Computed values

When TlSrNpBr₆ [P-31c] is calculated with r2SCAN+U, the magnetic moment on the neptunium atom is 3.78 Bohr magnetons.
We ran r2SCAN+U on Mn₂Cm₂O₇ [Fd-3m] and found that its magnetic moment on the manganese atom is 2.89 Bohr magnetons and its Cm local moment m_Cm is 6.17 Bohr magnetons.